According to PBEsol+D3(BJ), a freestanding sheet of orthorhombic arsenic (4-layer slab) has a D(E) averaged from about 0.2 eV below to about 0.2 eV above E_F of 0.080 states/eV per atom.
At the GGA-PBEsol level, VMoC (I-4m2) shows a D(E) averaged from about 0.2 eV below to about 0.2 eV above E_F of 0.701 states/eV per atom, an isotropic shear modulus μ (Hill approximation) of 132.3 GPa, a VRH Young's modulus of 333.3 GPa, an elastic modulus C11 of 579.5 GPa, an elastic modulus C12 of 115.9 GPa and an elastic modulus C13 of 135.7 GPa.
According to GGA-PBE, Ti4CS (I-4m2) has a D(E) averaged from about 0.2 eV below to about 0.2 eV above E_F of 0.563 states/eV per atom.
At the DFT-LDA level, the (110) surface of MgHgS2 (P4/mmm) (16.3 Å film) shows a D(E) averaged from about 0.2 eV below to about 0.2 eV above E_F of 0.223 states/eV per atom.
According to GGA-PBE, a (100)-oriented TiCd surface (P4/nmm) (thickness t = 5.7 Å) has a D(E) averaged from about 0.2 eV below to about 0.2 eV above E_F of 1.227 states/eV per atom.
According to r2SCAN+SOC, the (001) surface of Hf2ZrMoPb2 (Immm) (7.6 Å film) has a D(E) averaged from about 0.2 eV below to about 0.2 eV above E_F of 0.538 states/eV per atom.
At the r2SCAN meta-GGA level, the (100) surface of YNi2Si2 (I4/mmm) (4.0 Å film) shows a D(E) averaged from about 0.2 eV below to about 0.2 eV above E_F of 0.727 states/eV per atom.
According to GGA-PBE, the (11-20) surface of ZrTiInN (P-6m2) (8.0 Å film) has a D(E) averaged from about 0.2 eV below to about 0.2 eV above E_F of 0.611 states/eV per atom.
According to GGA-PBE, a (101)-oriented PtSi4 surface (P4/nbm) (thickness t = 3.6 Å) (remark: doubtful) has a D(E) averaged from about 0.2 eV below to about 0.2 eV above E_F of 0.271 states/eV per atom.
At the GGA-PBEsol level, MnP-type cobalt monophosphide shows a D(E) averaged from about 0.2 eV below to about 0.2 eV above E_F of 0.512 states/eV per atom.
At the GGA-PBEsol level, a freestanding sheet of CdI2-type ferrous bromide (3-layer slab) shows a D(E) averaged from about 0.2 eV below to about 0.2 eV above E_F of 0.936 states/eV per atom, a spin polarization near E_F of -100 % and a maximum atom-resolved spin moment of 3.545 Bohr magnetons.
According to DFT-LDA, a (110)-oriented LiBi surface (P4/mmm) (thickness t = 11.8 Å) has a D(E) averaged from about 0.2 eV below to about 0.2 eV above E_F of 0.381 states/eV per atom.
According to GGA-PBEsol, the (100) surface of Hf4N3 (I4/mmm) (6.8 Å film) has a D(E) averaged from about 0.2 eV below to about 0.2 eV above E_F of 0.508 states/eV per atom.
According to GGA-PBEsol, ZrN (zirconium mononitride) (P63/mmc) has a D(E) averaged from about 0.2 eV below to about 0.2 eV above E_F of 0.374 states/eV per atom.
According to PBE+rVV10L, NbSeTe (P-3m1) has a D(E) averaged from about 0.2 eV below to about 0.2 eV above E_F of 0.994 states/eV per atom.
At the GGA-PBE level, LaRhSi3 (I4mm) shows a D(E) averaged from about 0.2 eV below to about 0.2 eV above E_F of 0.337 states/eV per atom.
At the WC level, the (010) surface of Hf2ZrCN2 (Imm2) (4.6 Å film) shows a D(E) averaged from about 0.2 eV below to about 0.2 eV above E_F of 0.381 states/eV per atom.
According to GGA-PBE, Pt2Al3 (P-3m1) has a D(E) averaged from about 0.2 eV below to about 0.2 eV above E_F of 0.175 states/eV per atom.
According to r2SCAN meta-GGA, a slab model of the (010) surface of TiPtSi2 (around 9 Å in thickness, indices relative to the ordered structure's axes, outermost Si exchanged for Ge) has a D(E) averaged from about 0.2 eV below to about 0.2 eV above E_F of 0.523 states/eV per atom.
According to GGA-PBEsol, a (010)-oriented WMo4 surface (Fmmm) (thickness t = 8.9 Å) has a D(E) averaged from about 0.2 eV below to about 0.2 eV above E_F of 0.912 states/eV per atom.
According to GGA-PBE, the (001) surface of Ta6Mo (C2/m) (21.7 Å film) has a D(E) averaged from about 0.2 eV below to about 0.2 eV above E_F of 1.071 states/eV per atom.
According to GGA-PBE, a (100)-oriented ScNbB2 surface (Pmn21) (thickness t = 7.9 Å) has a D(E) averaged from about 0.2 eV below to about 0.2 eV above E_F of 0.447 states/eV per atom.
According to GGA-PBE, CdAl5 (P2/m) has a D(E) averaged from about 0.2 eV below to about 0.2 eV above E_F of 0.388 states/eV per atom.
According to GGA-PBE, a (100)-oriented Ag2CuSn surface (P21/m) (thickness t = 9.8 Å) has a D(E) averaged from about 0.2 eV below to about 0.2 eV above E_F of 0.261 states/eV per atom.
At the GGA-PBE level, a (110)-oriented Mg2ZnPd surface (Fm-3m) (thickness t = 11.4 Å) shows a D(E) averaged from about 0.2 eV below to about 0.2 eV above E_F of 0.400 states/eV per atom.
According to GGA-PBEsol, a (010) film of Ca2SnGe (about 9 Å thick (on the ordered crystal's own axes)) has a D(E) averaged from about 0.2 eV below to about 0.2 eV above E_F of 0.663 states/eV per atom.
According to r2SCAN meta-GGA, the (010) surface of lautite (CuAsS) (Pnma) (7.7 Å film) has a D(E) averaged from about 0.2 eV below to about 0.2 eV above E_F of 0.297 states/eV per atom.
At the GGA-PBEsol level, the (10-10) surface of AuS (P63mc) (6.6 Å film) shows a D(E) averaged from about 0.2 eV below to about 0.2 eV above E_F of 0.847 states/eV per atom.
According to GGA-PBEsol, a (010)-oriented IrPd2 surface (Cmmm) (thickness t = 11.6 Å) has a D(E) averaged from about 0.2 eV below to about 0.2 eV above E_F of 1.580 states/eV per atom.
According to DFT-LDA, VAg3 (Pm-3m) has a D(E) averaged from about 0.2 eV below to about 0.2 eV above E_F of 0.740 states/eV per atom, a mean magnitude of the group velocity on the Fermi surface of 3.311 10⁵ m/s, a spin polarization near E_F of 38.37 % and a maximum atom-resolved spin moment of 2.814 Bohr magnetons.
At the r2SCAN meta-GGA level, a (010)-oriented TiNbO4 surface (Pnc2) (thickness t = 4.7 Å) shows a D(E) averaged from about 0.2 eV below to about 0.2 eV above E_F of 0.293 states/eV per atom, a spin polarization near E_F of 80.57 % and a maximum atom-resolved spin moment of 0.572 Bohr magnetons.
At the PBE+D3(BJ) level, a sheet of Ca2CuO2Br2 (I4/mmm) (3 layers) shows a D(E) averaged from about 0.2 eV below to about 0.2 eV above E_F of 0.123 states/eV per atom.